LiNi6Si4 (P-6m2, hexagonal), (10-10) face, NSP calculation / DFT (r2SCAN) / surface energy: 1.62 J/m2
NbNi2Ir (Pmmn, orthorhombic), neutral Nb-site vacancy, Nb-rich / DFT (r2SCAN) / formation energy: 3.85 eV